First-principles data

With HSE06, we obtain for a (100) slab of CoAu2Zn5 in I4/mmm, tetragonal (5.9 Å film) a workfunction of 4.46 eV.

With HSE06, we obtain for the (100) surface of SrAg4Ge2 in Cmmm (11.0 Å film) a workfunction of 3.89 eV.